{"compound": "monoclinic Bi₂OsFeI₂", "space_group": "No. 10", "system": "ε_biax = +3% in the (100) plane, all other strains zero", "method": "DFT (PBEsol)", "density of electronic states g(E) within roughly 0.2 eV on either side of the Fermi level [states/eV per atom]": 0.851, "spin polarisation in the vicinity of the Fermi level [%]": -14.74, "maximum site-projected spin moment [μB]": 1.800, "energy relative to the unstrained structure [meV atom⁻¹]": 18.68, "avg. in-plane stress (+ = tension) [GPa]": 2.626}
{"compound": "monoclinic Al₄GaInN₆", "space_group": "No. 8", "method": "DFT (LDA)", "computed smallest direct gap [eV]": 2.498}
{"compound": "rhombohedral Sn₂ZrAg₂Sr", "space_group": "No. 160", "system": "(0001) in-plane biaxial strain of +0.8%", "method": "DFT (PBEsol)", "density of electronic states g(E) within roughly 0.2 eV on either side of the Fermi level [states/eV per atom]": 0.197, "energy relative to the unstrained structure [meV atom⁻¹]": 1.208, "avg. in-plane stress (+ = tension) [GPa]": 0.974}
{"compound": "ordered W₀.₅Mo₀.₅Se₂", "system": "sheet, +0.75% uniaxial strain along the shortest lattice vector", "method": "GLLB-SC", "CBM effective mass [m₀]": 0.45}